Formula & Symmetry & System & Functional & Result \\
\hline
CoNi$_{2}$ intermetallic & P-3m1 & [1-100], [0001] shear strain component = +4.5% & MEAM (force field) & strain energy 5.404 meV atom⁻¹; τ 3.449 GPa \\
cesium beryllium iron fluoride CsBe$_{3}$FeF$_{9}$ & P1 & - & r²SCAN & total magnetic moment per atom 0.3 μB/atom \\